DFT results

## Fr2PdH6 (Fm-3m), at 2 GPa
r²SCAN+SOC results
theoretical smallest direct gap: 3.452 eV

## ZnMgNaBO3Br2 (R3)
r2SCAN meta-GGA results
theoretical smallest direct gap: 4.707 eV

## Zn4InGaO7 (P63/mmc)
RS-DDH results
theoretical smallest direct gap: 3.422 eV

## Sc2Hg2Cu2TeS5 (P1)
HISS results
theoretical smallest direct gap: 1.972 eV